We ran GGA-PBE on hexagonal CePa₂ [P6/mmm] and found that its formation energy is 0.20 eV/atom.
When monoclinic InAlS₃ [C2/m] is calculated with HSE06 hybrid DFT, the formation energy is -0.92 eV/atom.
When SrBr2 [P4/n] is calculated with r2SCAN+rVV10, the formation energy is -2.42 eV/atom. When it is measured, the formation enthalpy is -717.6 kJ/mol (298 K).
When GaAlP2 [R3m] is calculated with HSE06+D3, the formation energy is -0.59 eV/atom.
We ran r2SCAN+rVV10 on scheelite-type hafnium germanate and found that its formation energy is -2.90 eV/atom.
We ran r2SCAN+rVV10 on trigonal BaGe₂H [P3m1] and found that its formation energy is -0.43 eV/atom.
We ran r2SCAN meta-GGA on orthorhombic HoTcSi [Pnma] and found that its formation energy is -0.64 eV/atom.
We ran r2SCAN meta-GGA on CaNd2Pd2 [P4/mbm] and found that its formation energy is -0.66 eV/atom.
We ran r2SCAN+rVV10 on hexagonal CsY₂CuO₄ [P-6m2] and found that its formation energy is -2.79 eV/atom.
We ran r2SCAN meta-GGA on MgMo6S8 [P-1] and found that its formation energy is -0.89 eV/atom.
When tetragonal Hg₅In₂Te₈ [I-4m2] is calculated with GGA-PBE, the formation energy is -0.24 eV/atom.
When rhombohedral Cs₂Pt₃Pb₅ [R-3m] is calculated with GGA-PBE, the formation energy is -0.16 eV/atom.
When PbSnF8 [Pmma] is calculated with r2SCAN+rVV10, the formation energy is -2.39 eV/atom.
When Cs2YbI2Br2 [Cmmm] is calculated with r2SCAN+rVV10, the formation energy is -1.92 eV/atom.
We ran r2SCAN meta-GGA on rhombohedral Ba₂CaC₆O₆N₆ [R-3] and found that its formation energy is -1.38 eV/atom.
When orthorhombic Li₄In₂O₅ [Cmmm] is calculated with r2SCAN meta-GGA, the formation energy is -1.91 eV/atom.
When tetragonal Cu₅Be₂In [P4/mmm] is calculated with r2SCAN meta-GGA, the formation energy is -0.05 eV/atom.
When Heusler YbPd₂Pb is calculated with r2SCAN+rVV10, the formation energy is -0.68 eV/atom.
We ran r2SCAN meta-GGA on tetragonal Cr₅Ge₃ [I4/mcm] and found that its formation energy is -0.01 eV/atom.
We ran r2SCAN+rVV10 on orthorhombic SrLuCuSe₃ [Cmcm] and found that its formation energy is -1.76 eV/atom.
We ran r2SCAN meta-GGA on orthorhombic CaLa₃AlSi₅ [Amm2] and found that its formation energy is -0.71 eV/atom.
We ran r2SCAN meta-GGA on rhombohedral Ti₃Ru₄PtGe₂ [R-3m] and found that its formation energy is -0.68 eV/atom.
When orthorhombic AcSBr [Pnma] is calculated with r2SCAN+rVV10, the formation energy is -2.52 eV/atom.
We ran r2SCAN meta-GGA on SrCu2O2 [I41/amd] and found that its formation energy is -1.52 eV/atom.
When Au2Bi [Fd-3m] is calculated with GGA-PBEsol, the formation energy is -0.06 eV/atom.
When orthorhombic ScFeSi [Pnma] (nonmagnetic calculation) is calculated with r2SCAN meta-GGA, the formation energy is -0.51 eV/atom.
When monoclinic Ca₃Be₄Zn₂As₆ [C2/m] is calculated with r2SCAN+rVV10, the formation energy is -0.77 eV/atom.
We ran r2SCAN meta-GGA on hexagonal VFeP₂ [P6₃/mmc] and found that its formation energy is -0.58 eV/atom.
When hexagonal Ir₆Sn₅B₂ [P-62m] is calculated with r2SCAN meta-GGA, the formation energy is -0.30 eV/atom.
When tetragonal Ac₂Cu₂In [P4/mbm] is calculated with r2SCAN meta-GGA, the formation energy is -0.32 eV/atom.
When GeO2 [I41/amd] is calculated with r2SCAN+rVV10, the formation energy is -1.80 eV/atom. As measured, GeO2 (phase not stated) has a formation enthalpy of -536.8 kJ/mol (298 K).
When CaLaPtGe [Amm2] is calculated with r2SCAN meta-GGA, the formation energy is -0.97 eV/atom.